Task: estimate the r²SCAN result for AlN in the flat-layer P6_3/mmc-type hexagonal structure (planarity imposed), with Mg on 16.7% and Zr on 16.7% of cation sites (stress-free, Al32Mg8Zr8N48 SQS supercell, one configuration) (remark: not checked against measurements).
Answer: unit-cell parameter a 3.420 Å and lattice parameter c 4.311 Å

Q: What does r2SCAN+rVV10 give for cubic zinc-blende GaN with 41.7% of the cations substituted by In (stress-free, Ga28In20N48 SQS supercell, one configuration) (remark: not checked against measurements)?
A: The unit-cell parameter a is 4.692 Å.

Task: estimate the GGA-PBEsol result for layered hexagonal (held flat) GaN with compensating vacancies on 2.08% of the cation sites and compensating vacancies on 2.08% of the N sites (stress-free, Ga47N47 cell).
Answer: unit-cell parameter a 3.315 Å and lattice parameter c 4.702 Å

Q: What does GGA-PBEsol give for zinc blende GaN co-doped with 8.33% Ca and 8.33% Hf on the cation sites (stress-free, Ga40Ca4Hf4N48 SQS supercell, one configuration) (remark: not checked against measurements)?
A: The unit-cell parameter a is 4.591 Å.

Q: What does r²SCAN give for Rh in No. 225?
A: The a-axis lattice constant is 3.806 Å.
As measured, Rh (Fm-3m) has a = 3.8 Å (fcc).

Task: estimate the GGA-PBEsol result for cubic zinc-blende AlN with 33.3% of the cations substituted by Yb (stress-free, Al32Yb16N48 SQS supercell, one configuration) (remark: not checked against measurements).
Answer: unit-cell parameter a 4.622 Å

Task: estimate the r²SCAN result for AlN in the flat-layer P6_3/mmc-type hexagonal structure (planarity imposed), with Li on 4.17% and V on 4.17% of cation sites (stress-free, Al44Li2V2N48 SQS supercell, one configuration) (remark: not checked against measurements).
Answer: unit-cell parameter a 3.296 Å and lattice parameter c 4.155 Å

Q: What does r²SCAN give for zinc blende GaN with Er on 50% of the cation sites (stress-free, one quasi-random Ga24Er24N48 cell) (remark: not checked against measurements)?
A: The unit-cell parameter a is 4.851 Å.

Task: estimate the GGA-PBEsol result for Pca2₁ ZrO2 with 6.25% Er on cation sites, compensated by vacancies on 1.56% of O sites (stress-free, Zr30Er2O63 SQS supercell, one configuration) (remark: not checked against measurements).
Answer: unit-cell parameter a 5.265 Å, b lattice parameter 5.064 Å and lattice parameter c 5.097 Å

Task: estimate the r²SCAN result for cubic ZrP.
Answer: a-axis lattice constant 5.291 Å
In experiments on it, a = 5.27 Å (NaCl type).

Task: estimate the r2SCAN+rVV10 result for cubic zinc-blende AlN with 25% of the cations substituted by In (stress-free, Al36In12N48 SQS supercell, one configuration) (remark: not checked against measurements).
Answer: unit-cell parameter a 4.514 Å

Q: What does r²SCAN give for Ag1 Pt5 Si1 in No. 123?
A: The a-axis lattice constant is 3.9267 Å and the c is 7.0984 Å.

Q: What does DFT-LDA give for cubic zinc-blende ZnO with 8.33% of the cations substituted by Cd (stress-free, Zn44Cd4O48 SQS supercell, one configuration) (remark: not checked against measurements)?
A: The unit-cell parameter a is 4.530 Å.

Q: What does DFT-LDA give for zinc blende AlN with Zn on 8.33% of the cation sites and V on 4.17% of the cation sites (stress-free, one quasi-random Al42Zn4V2N48 cell) (remark: not checked against measurements)?
A: The unit-cell parameter a is 4.362 Å.

Task: estimate the r²SCAN result for cubic CsHgCl3 in No. 221 (remark: without dispersion, so weakly bound layers or chains may lie too far apart).
Answer: a-axis lattice constant 5.325 Å
Measurements on it find a = 5.44 Å (perovskite).

Q: What does GGA-PBEsol give for Heusler Rh2CuSn in Fm-3m?
A: The a-axis lattice constant is 6.128 Å.
When it is measured, a = 6.146 Å (L21 Heusler, powder, 298 K).